Computed values

the reaction cyclo[C(CH2CH3)(SiH3)CHCHCHCH]* → cyclo[C(CH2CH3)(SiH2)CHCHCHCH]* + H* on Ni/Si-terminated NiSi(010) (axes b < a < c) by rev-vdW-DF2 -> Si-H distance in the transition state (breaking bond) 2.17 Å, magnitude of the transition state's imaginary frequency (rigid slab) 443 cm-1, net Bader charge on the adsorbate in the transition state -1.22 e, zero-point correction to the forward barrier -0.05 eV
WC-type CMo, r2SCAN-optimized geometry by GGA-PBEsol -> product ρλ of resistivity and mean free path (constant mean free path, along a) 15.4 ×10⁻¹⁶ Ω m², product ρλ of resistivity and mean free path (constant mean free path, along c) 18.9 ×10⁻¹⁶ Ω m², product ρλ of resistivity and mean free path (constant mean free path, from the conductivity's mean over directions) 16.4 ×10⁻¹⁶ Ω m²
RuAl intermetallic [Pm$\bar{3}$m], one P atom captured by the Al monovacancy, P neighbouring 8 Ru and 6 Al, vacancy creation included, P from PH$_{3}$ precursor giving off H$_{2}$, Al removed to its elemental phase by r²SCAN (remark: not checked against measurements) -> solution energy (without zero-point energy) -0.14 eV, solution energy (with zero-point energy) -0.33 eV
a free-standing (101) film of 8 cation layers cut from polar orthorhombic (Pca21) ZrO2, polar axis c, with 1 × (OH⁻ added on the positive face and H⁺ added on the negative face) per 37 Å² cell by one-shot HSE06 on r2SCAN+rVV10 orbitals and geometries (remark: not checked against measurements; sensitive to the arrangement of H; the k-mesh can miss a band edge) -> electron affinity (from the bulk band edge, polarization's positive face) 1.38 eV, electron affinity (from the bulk band edge, polarization's negative face) 1.33 eV
pristine Mo(110), reaction Hf(NMe2)4 → Hf(NMe2)3* + NMe2* (Hf(NMe2)4 = tetrakis(dimethylamido)hafnium) at a full inhibitor layer of (dimethylamino)trimethylsilane (bound by SiMe3(NMe2) → SiC5H14N* + ½ H2; 2.0 per nm²), A = 1.54 nm², P = 10 Pa by transition-state theory on r2SCAN+rVV10 (remark: not checked against measurements; the inhibitors move aside, over an unknown barrier; the product can fall back, so it assumes a further step that takes 1 s; with estimated vibrations) -> log10 of the net rate per site in s⁻¹, ignoring competing reactions (150 °C) -23.7, log10 of the net rate per site in s⁻¹, ignoring competing reactions (250 °C) -22.9, log10 of the net rate per site in s⁻¹, ignoring competing reactions (350 °C) -22.2
Mo(CO)4* dissociation to Mo(CO)3* + CO* on Mo5Si3(110)-Si by RPBE//rev-vdW-DF2 (remark: this method puts whole depositions too far uphill) -> reaction energy (each species adsorbed separately) -0.64 eV
a-HfO$_{2}$ with 6.7 F/nm², inhibitor layer of aniline (bound by aniline → aniline*), 1.19 nm² surface unit cell by HSE06-D3(BJ)//r2SCAN+rVV10 (remark: r2SCAN+rVV10 missed its lab check on layers' densities and losses; one patch of a glass that a learned potential made; the slab has a lower form) -> reaction energy per added molecule (from 0 to 0.8 per nm²) -1.63 eV, reaction energy per added molecule (from 0.8 to 1.7 per nm²) -1.68 eV, reaction energy per added molecule (from 1.7 to 2.5 per nm²) -1.54 eV, reaction energy per added molecule (from 2.5 to 3.3 per nm²) -1.13 eV, reaction energy per added molecule (from 3.3 to 4.2 per nm²) -0.45 eV
zinc-blende SiGe [F-43m], interstitial Zn, an ordered alloy, in the lowest form on its migration path by r²SCAN (remark: not checked against measurements) -> relaxation volume (charge 0) 13.2 Å³